crystal  system  method  minimum Re–F bond length [Å]  longest Re–F bond length [Å]  bond distance between rhenium and the oxo oxygen [Å]  Re–OH₂ distance [Å]
[ReOF5(H2O)] (solvent: water)  PBPY-7, singlet  B3LYP-D4/C-PCM with no outer waters  1.894  1.915  1.676  2.170